formula; symmetry; method; result
TlCuNpS3; Cmcm, No. 63; r2SCAN; "electron mass (along c) 1.6 m_e; electron mass (along a) 2.6 m_e; electron mass (along b) 6.6 m_e"
SrCd2Cl6; P-31m, No. 162; r2SCAN+rVV10; "electron mass (in the ab plane) 0.42 m_e; electron mass (along c) 0.44 m_e"
La3Mn2Sb3O14; R-3m, No. 166; r2SCAN+U; "electron mass (in the ab plane) 0.42 m_e; electron mass (along c) 0.50 m_e"
CaCdMnF6; P4_2nm, No. 102; r2SCAN+U; "electron mass (in the ab plane) 0.57 m_e; electron mass (along c) 0.54 m_e"